| Crystal | Space group | System | Method | Remark | Result |
|---|---|---|---|---|---|
| Mg3CdSe4 | C2/m | - | r2SCAN+rVV10 | - | enthalpy of formation -1.3 eV atom⁻¹ |
| SrZrTeO6 | #149 | - | HSE06 hybrid DFT | - | enthalpy of formation -2.4 eV atom⁻¹ |
| Ga3AsTe2Se | #8 | Mn-on-Ga substitution | r2SCAN+rVV10, against HSE06's band edges | - | EA − EV 0.42 eV; distance of the deepest charge transition level from the closer band edge 0.42 eV |
| MgSbF5 | #14 | (001)-oriented surface | r2SCAN+rVV10 | - | E_surf 0.6 J/m2 |
| Zr4PbC2 | Cmcm | (023) surface | r2SCAN+rVV10 | - | E_surf 1.9 J/m2 |
| Sr2CaAlO4F | #69 | - | r2SCAN meta-GGA | - | total magnetic moment per atom 0.0 μ_B/atom |
| ScHfN2 | R-3m | dilute La solute | r2SCAN meta-GGA | - | La solution enthalpy 0.03 eV; La solution enthalpy at saturation 1.88 eV; volume change per La solute atom 13.4 Å3 |
| HfCo3Si2 | C2/m | (100) surface | PET-MAD, on structures that it relaxed and DFT didn't | on the second side of (100), next to Co and Hf | dissociative adsorption energy of H2O with fragments on neighboring sites, relaxed and evaluated with a machine-learned potential -2.50 eV |
| CaHf(BO3)2 | #148 | - | HSE06 hybrid DFT | - | calculated band gap Eg 7.0 eV |
| RbRu2S2 | #139 | - | r2SCAN+rVV10 | - | particle elongation (Gibbs–Wulff construction) 1; flatness of the equilibrium crystal shape 1.78; fraction of the Wulff shape covered by the predominant {hkl} family 36 %; weighted surface energy of the Wulff shape 0.797 J/m2; E_form (5 nm NP) -0.548 eV atom⁻¹; ECS sphericity 0.89 |
| SnIrO4 | #65 | (100)-oriented surface | r2SCAN meta-GGA | - | workfunction 5.8 eV |
| Mg8Pd40BiSb7 | #139 | - | r2SCAN meta-GGA | - | enthalpy of formation -0.5 eV atom⁻¹ |
| wurtzite-derived Zn3MoN4 | - | - | HSE06 hybrid DFT | - | electron complexity factor (HSE06) 2.5; minimum eigenvalue of the electron effective mass tensor at the HSE06 level 1.49 m0; HSE06 electron effective mass along the heaviest direction 2.58 m0; smallest HSE06 direct gap between the first and second conduction bands near the band edge 0.01 eV; assured Nv*K* for electrons (HSE06) 1.6; assured electron density-of-states effective mass (HSE06) 2.55 m0 |
| Sc2VAl3 | R-3m | - | DFT (PBEsol) | the magnetic order is undecided | maximum local moment m_max 0.56 Bohr magnetons; volume magnetization μ0M 0.11 T; magnitude of the spin polarisation of the Fermi-level density of states 13 %; energy gain of the FM state over the most stable alternative spin configuration 3 meV per magnetic atom |
| Ni5Cu6 | #12 | - | r2SCAN meta-GGA | - | bulk modulus 186 GPa |
| HoCo2Ge2 | #139 | - | r2SCAN meta-GGA | 4f levels left out | calculated band gap Eg 0.0 eV |